Simulation summary

C6H12N2PdS4 (space group P-1) (at 6 GPa) was studied in r2SCAN+rVV10, where its hole conductivity effective mass (directional harmonic mean) equals 1.979 m0.
Within rMGGAC, BeO (space group Fm-3m) is found to have a hole conductivity effective mass (directional harmonic mean) of 0.974 m0.
MgSn2I6 (space group C2/m) was studied in r2SCAN+rVV10, where its hole conductivity effective mass (directional harmonic mean) equals 1.033 m0, its modulus of rigidity (Hill average) equals 6.68 GPa, its Young's modulus E in the Hill approximation equals 17.42 GPa and its VRH Poisson's ratio equals 0.304.
Within LAK, Cd3Mg2Te5 (space group R3m) (+2.4% biaxial strain in the (0001) plane, other dimensions held) is found to have a hole conductivity effective mass (directional harmonic mean) of 0.337 m0.
Within SOGGA, BeCu2GeS4 (space group I-4) is found to have a hole conductivity effective mass (directional harmonic mean) of 0.431 m0 and a 50th-percentile optical transition energy of 4.757 eV.
P2S2Se (space group R-3m) was studied in rev-vdW-DF2, where its hole conductivity effective mass (directional harmonic mean) equals 0.358 m0, its modulus of rigidity (Hill average) equals 27.51 GPa, its Young's modulus E in the Hill approximation equals 68.29 GPa, its elastic tensor component C11 equals 125.5 GPa and its elastic tensor component C12 equals 45.79 GPa.
Within AM05, Li4CuBr5 (space group R3m) (+1% uniaxial strain along [11-20]) is found to have a hole conductivity effective mass (directional harmonic mean) of 1.288 m0.
WMoTe4 (space group Amm2) was studied in r2SCAN+rVV10 (remark: doubtful), where its hole conductivity effective mass (directional harmonic mean) equals 1.450 m0.
B3Sb2As (space group P3m1) was studied in LDA (VWN), where its hole conductivity effective mass (directional harmonic mean) equals 0.217 m0.
C34H44 (space group P-1) (at 1 GPa) was studied in r2SCAN+D3(BJ) (remark: doubtful), where its hole conductivity effective mass (directional harmonic mean) equals 5.867 m0.
Within r²SCAN, SnHfO4 (space group Cc) (remark: doubtful) is found to have a hole conductivity effective mass (directional harmonic mean) of 4.514 m0.
RuAgF6 (space group R-3) (+1.2% uniaxial strain along [0001]) was studied in HSE06 (remark: doubtful), where its hole conductivity effective mass (directional harmonic mean) equals 2.080 m0.